Calculated properties

At the r2SCAN level, Ga$_{3}$CuCo$_{2}$ (space group P4/mmm) shows an electrons per atom (filled shells, Co 3d) of 8.0, a band centre from the Fermi level (filled shells, Co 3d) of -1.78 eV, an electrons per atom (filled shells, Cu 3d) of 9.7, a band centre from the Fermi level (filled shells, Cu 3d) of -3.93 eV, an electrons per atom (filled shells, Ga 4s) of 1.1 and a band centre from the Fermi level (filled shells, Ga 4s) of -7.77 eV.
At the r2SCAN level, KF (space group Pm$\bar{3}$m) shows an electrons per atom (filled shells, K 3p) of 6.0, a band centre from the valence band top (filled shells, K 3p) of -10.30 eV, an electrons per atom (filled shells, F 2p) of 5.9 and a band centre from the valence band top (filled shells, F 2p) of -0.50 eV.
At the r2SCAN level, antiperovskite InCe$_{3}$C shows an electrons per atom (filled shells, Ce 5d) of 2.1, a band centre from the Fermi level (filled shells, Ce 5d) of -1.76 eV, an electrons per atom (filled shells, Ce 4f) of 1.1, a band centre from the Fermi level (filled shells, Ce 4f) of -0.55 eV, an electrons per atom (filled shells, In 5s) of 1.2 and a band centre from the Fermi level (filled shells, In 5s) of -5.11 eV.
At the r2SCAN level, SnPd$_{2}$La$_{2}$P (space group P$\bar{6}$m2) shows an electrons per atom (filled shells, La 5d) of 1.9, a band centre from the Fermi level (filled shells, La 5d) of -2.42 eV, an electrons per atom (filled shells, La 4f) of 0.2, a band centre from the Fermi level (filled shells, La 4f) of -1.67 eV, an electrons per atom (filled shells, Pd 4d) of 9.3 and a band centre from the Fermi level (filled shells, Pd 4d) of -3.13 eV.
At the r2SCAN level, Y2Pt5Zn5 (space group Pmmm) shows an electrons per atom (filled shells, Y 4d) of 2.1, a band centre from the Fermi level (filled shells, Y 4d) of -2.89 eV, an electrons per atom (filled shells, Pt 5d) of 9.2, a band centre from the Fermi level (filled shells, Pt 5d) of -3.39 eV, an electrons per atom (filled shells, Zn 3d) of 10 and a band centre from the Fermi level (filled shells, Zn 3d) of -7.55 eV.
At the r2SCAN level, Sn3(PO4)F3 (space group R3) shows an electrons per atom (filled shells, O 2p) of 5.0, a band centre from the valence band top (filled shells, O 2p) of -3.50 eV, an electrons per atom (filled shells, F 2p) of 5.6 and a band centre from the valence band top (filled shells, F 2p) of -4.09 eV.
At the r2SCAN level, Al$_{4}$IrRh (space group C2/m) shows an electrons per atom (filled shells, Rh 4d) of 8.4, a band centre from the Fermi level (filled shells, Rh 4d) of -3.41 eV, an electrons per atom (filled shells, Ir 5d) of 8.1, a band centre from the Fermi level (filled shells, Ir 5d) of -3.64 eV, an electrons per atom (filled shells, Al 3p) of 2.2 and a band centre from the Fermi level (filled shells, Al 3p) of -4.67 eV.
According to r2SCAN, Rh$_{12}$Y$_{2}$Ge$_{7}$ (space group P$\bar{6}$) has an electrons per atom (filled shells, Ge 4p) of 2.7 and a band centre from the Fermi level (filled shells, Ge 4p) of -4.05 eV.